{"formula": "WC-type VN", "sg": "P-6m2, no. 187", "xc": "r2SCAN meta-GGA", "remark": "doubtful: it includes the strain energy of another functional's geometry", "energy relative to the rock-salt phase [meV per atom]": -204.5}
{"formula": "YRu2Si2 (yttrium ruthenium silicide)", "sg": "I4/mmm, no. 139", "xc": "vdW-DF2", "remark": "doubtful: it includes the strain energy of another functional's geometry", "formation energy per atom [eV atom⁻¹]": -0.7}
{"formula": "GeSi2N4", "sg": "Pm, no. 6", "case": "pressurized to 10 GPa", "xc": "HSE06@PBE", "computed smallest direct gap [eV]": 5.785}
{"formula": "Ba2PbSnO6 (barium lead tin oxide)", "sg": "Fm-3m, no. 225", "xc": "DFT (PBEsol)", "volume [A^3/atom]": 15}
{"formula": "Cu2O", "sg": "Pn-3m", "xc": "DFT-LDA", "minimum optical phonon frequency ω_min at the Γ point (imaginary modes negative) [1/cm]": 57.58}
{"formula": "intermetallic LuMnHg2", "sg": "P4/mmm, no. 123", "case": "-2% (100) biaxial strain", "xc": "MACE-MPA-0 (machine-learned potential)", "volume [A^3/atom]": 21}
{"formula": "CdHg4S4Te", "sg": "R3m, no. 160", "xc": "MACE-MPA-0 (machine-learned potential)", "formation energy per atom [eV atom⁻¹]": -0.2}
{"formula": "B2 CoSi", "xc": "revPBE", "N(E) within ~0.2 eV of EF [states/eV per atom]": 0.837, "average Fermi velocity [10⁵ m/s]": 2.595, "spin polarisation near the Fermi level [%]": -56.99, "largest atomic spin magnetic moment [μ_B]": 0.632, "E − E(P213) [meV per atom]": 208.8}